DFT results

TM predicts that CaZnOTe (P63mc) has an effective mass of electrons of 0.27 m_e.
PBEsol predicts that Cu2SiTe3 (#36) (remark: doubtful: the gap is so narrow that the bands may be inverted) has an effective mass of electrons of 0.34 m_e.